Calculated properties

The etch step (*O)2Si(CH3)2 + HF(g) + H2O(g) → (*O)2SiF(CH3) + CH4(g) + H2O(g) (HF replacing CH3, with H2O as the proton's relay) on amorphous SiO2 with 4.1 × 10¹⁴ Si-CH3 groups/cm² (1.45 nm² slab cell, reaction at the Si with starting bonds of 1.64 and 1.65 Å to O and 1.84 and 1.85 Å to C, of which the 1.85 Å one is cleaved) was studied in rev-vdW-DF2//r2SCAN+rVV10 (remark: not checked against measurements; a better way to the gas may need less; may include the release of crowding strain; one patch of a glass that a learned potential made; one site of one small amorphous model), where its desorption energy of both gaseous products equals 0.45 eV.